* In5AlP6 (P-4m2), at 1.5 GPa: GGA-PBEsol unit-cell parameter a 4.082 Å, unit-cell edge length c 17.28 Å, ρ 4.539 g/cm3, mean NN distance 2.486 Å, minimum first-shell distance around In 2.519 Å, maximum first-shell In–neighbour separation r_max 2.528 Å
* Li6MgO4 (P63mc): GGA-PBE unit-cell parameter a 6.770 Å, unit-cell edge length c 5.165 Å, ρ 2.105 g/cm3, mean NN distance 1.911 Å
* PtRh (No. 166), biaxial ε_∥ = -0.8%, (0001) plane: GGA-PBEsol unit-cell parameter a 2.706 Å, unit-cell edge length c 13.37 Å, ρ 17.51 g/cm3, mean NN distance 2.706 Å, minimum first-shell distance around Rh 2.706 Å, maximum first-shell Rh–neighbour separation r_max 2.721 Å
* AlCoCu₃ (No. 198): GGA-PBE unit-cell parameter a 6.269 Å